ωB97X-D3(BJ) run on gas-phase insertion transition state [Sn(CH3)4···GeH2]‡ leading to Sn(GeH2CH3)(CH3)3, along the singlet reaction coordinate finished: length of the breaking Sn–C bond = 2.39 Å, bond order (Mayer) of the Sn–C bond undergoing cleavage = 0.58, forming Sn–Ge bond length = 2.71 Å, Mayer bond order between the bond-forming Sn and Ge atoms = 0.54, forming Ge–C bond length = 2.39 Å, Mayer bond order between the bond-forming Ge and C atoms = 0.53